DFT results

formula, system, functional, remark, lowest Hirshfeld spin population on one H atom, highest Hirshfeld spin population on one H atom
gaseous [(AlH3)2]⁻, "doublet, rearranged, anion of: aluminium trihydride dimer", ωB97X-D3(BJ), -, 0.00, 0.05
gaseous [(LiH)2]⁻, "doublet, rearranged, anion of: lithium hydride dimer", ωB97X-D3(BJ), the ion is at best metastable, 0.00, 0.02